{"formula": "CuMgBa", "sg": "P4/nmm", "xc": "GGA-PBEsol", "remark": "without LO-TO splitting", "highest Γ-point phonon frequency [cm⁻¹]": 261}